Calculated properties

vdW-DF2 run on Ta3Nb3S4 (space group Amm2) finished: energy of mixing ΔE_mix (reference states: Nb3S2 and Ta3S2, both in space group I4/mmm) = 5.070 meV atom⁻¹